We ran r2SCAN+rVV10 on P (Cmce) (black-phosphorus-type structure, axes a < c < b, in tension along [100], other stresses relaxed) and found that its ε<sub>trans</sub> (⊥ load, ⊥ [010]) at ε<sub>axial</sub> = +15% is -12.3 %, its ε<sub>trans</sub> (⊥ load, ⊥ [010]) at ε<sub>axial</sub> = +17.5% is -13.5 % and its ε<sub>trans</sub> (⊥ load, ⊥ [010]) at ε<sub>axial</sub> = +20% is -14.5 %.